BiO6PdSb (P312) / r2SCAN meta-GGA / shortest Sb–O distance: 1.99 Å / shortest Pd–O distance: 2.00 Å / shortest Bi–O distance: 2.37 Å
UCuAs2 (P4/nmm) / r2SCAN meta-GGA / shortest Cu–As distance: 2.51 Å / shortest As–As distance: 2.80 Å / shortest U–As distance: 2.99 Å
Ag2S3 (Fdd2) / r2SCAN+rVV10 / shortest S–S distance: 2.09 Å / shortest Ag–S distance: 2.47 Å
Li8N2Te (I41md) / r2SCAN meta-GGA / shortest Li–N distance: 1.97 Å / shortest Li–Te distance: 2.76 Å
Ga2Ti2O7 (P21/c) / r2SCAN meta-GGA / shortest Ti–O distance: 1.75 Å / shortest Ga–O distance: 1.83 Å
BaH2SiP4O14 (P-1) / r2SCAN meta-GGA / shortest H–O distance: 1.01 Å / shortest P–O distance: 1.50 Å / shortest Si–O distance: 1.75 Å / shortest Ba–O distance: 2.69 Å
CsSmMnSe3 (Cmcm) / r2SCAN+rVV10 / shortest Mn–Se distance: 2.49 Å / shortest Sm–Se distance: 2.92 Å / shortest Cs–Se distance: 3.62 Å
O6Pa2Pb (P-3m1) / r2SCAN meta-GGA / shortest Pa–O distance: 2.04 Å / shortest Pb–O distance: 2.57 Å
B2CRh2U (I4/mmm) / r2SCAN meta-GGA / shortest B–C distance: 1.51 Å / shortest Rh–B distance: 2.17 Å / shortest U–C distance: 2.69 Å
CaN10Si7 (Pc) / r2SCAN meta-GGA / shortest Si–N distance: 1.66 Å / shortest Ca–N distance: 2.41 Å
Ba2O6ScW (R-3m) / r2SCAN+U / shortest W–O distance: 1.98 Å / shortest Sc–O distance: 2.12 Å / shortest Ba–O distance: 2.87 Å
AgO (P42/mmc) / r2SCAN meta-GGA / shortest Ag–O distance: 2.13 Å
AlInSe2 (I4/mcm) / r2SCAN+rVV10 / shortest Al–Se distance: 2.39 Å / shortest In–In distance: 3.00 Å
Pd3Rb2S4 (Fmmm) / r2SCAN meta-GGA / shortest Pd–S distance: 2.35 Å / shortest Rb–S distance: 3.56 Å
Y2GeMoO8 (I-4) / r2SCAN meta-GGA / shortest Ge–O distance: 1.78 Å / shortest Mo–O distance: 1.78 Å / shortest Y–O distance: 2.32 Å
AsFeHLiO5 (P-1) / r2SCAN+U / shortest H–O distance: 0.98 Å / shortest As–O distance: 1.68 Å / shortest Fe–O distance: 1.94 Å / shortest Li–O distance: 2.00 Å
double perovskite CrNbO6Sr2 / r2SCAN+U / shortest Cr–O distance: 1.97 Å / shortest Nb–O distance: 1.98 Å / shortest Sr–O distance: 2.79 Å
CrLaN3 (C2/c) / r2SCAN meta-GGA / shortest Cr–N distance: 1.63 Å / shortest La–N distance: 2.42 Å
Ba3O7Sr4 (Immm) / r2SCAN meta-GGA / shortest Sr–O distance: 2.52 Å / shortest Ba–O distance: 2.67 Å
Al3ClLi4O12Si3 (P-43n) / r2SCAN meta-GGA / shortest Si–O distance: 1.63 Å / shortest Al–O distance: 1.75 Å / shortest Li–O distance: 2.01 Å / shortest Li–Cl distance: 2.54 Å
CaZn3(CO3)4 (R32) / r2SCAN meta-GGA / shortest C–O distance: 1.28 Å / shortest Zn–O distance: 2.04 Å / shortest Ca–O distance: 2.38 Å
AsNaZn (P4/nmm) / r2SCAN meta-GGA / shortest Zn–As distance: 2.58 Å / shortest Na–As distance: 3.04 Å
AgAlSeS (I212121) / r2SCAN meta-GGA / shortest Al–S distance: 2.27 Å / shortest Al–Se distance: 2.39 Å / shortest Ag–S distance: 2.57 Å
orthorhombic CuSe / r2SCAN meta-GGA / shortest Cu–Se distance: 2.29 Å